* O-site F dopant in a-InGaZnO4 (270 K/ps quench), at an O site originally bonded to Ga at 1.90 Å, Ga at 2.04 Å, In at 2.12 Å, In at 2.30 Å: hybrid DFT (HSE06) (remark: a learned potential made the glass; not checked against measurements; one site in one model; includes a lasting rearrangement of the glass) Fermi level, counted upwards from the conduction band minimum, at which the ion takes two electrons and parts into a neutral O vacancy and a distant ion (charge +1) 0.75 eV
* single F-for-O substitution in amorphous-phase Ga2O3, at an O site originally bonded to Ga at 1.82 Å, Ga at 1.87 Å, Ga at 2.16 Å: HSE06 (relaxed in HSE06) (remark: a learned potential made the glass; not checked against measurements; one site in one model) Fermi level, counted upwards from the conduction band minimum, at which the ion takes two electrons and parts into a neutral O vacancy and a distant ion (charge +1) -0.13 eV
* F_O in amorphous Ga-Zn oxide (Ga:Zn = 1:2), at an O site originally bonded to Ga at 1.77 Å, Zn at 1.90 Å, Zn at 1.96 Å: HSE06 (relaxed in HSE06) (remark: a learned potential made the glass; not checked against measurements; one site in one model) Fermi level, counted upwards from the conduction band minimum, at which the ion takes two electrons and parts into a neutral O vacancy and a distant ion (charge +1) -0.09 eV
* F_O in amorphous Ga-Zn oxide (Ga:Zn = 1:1), at an O site originally bonded to Ga at 1.92 Å, Ga at 1.96 Å, Zn at 2.00 Å, Zn at 2.21 Å: DD-PBE0 (remark: a learned potential made the glass; not checked against measurements; one site in one model) Fermi level, counted upwards from the conduction band minimum, at which the ion takes two electrons and parts into a neutral O vacancy and a distant ion (charge +1) -0.13 eV
* F_O in amorphous In-Ga oxide (In:Ga = 3:1), at an O site originally bonded to Ga at 1.93 Å, Ga at 1.93 Å, In at 2.13 Å: DFT (r2SCAN) (remark: a learned potential made the glass; not checked against measurements; one site in one model) Fermi level, counted upwards from the conduction band minimum, at which the ion takes two electrons and parts into a neutral O vacancy and a distant ion (charge +1) 1.00 eV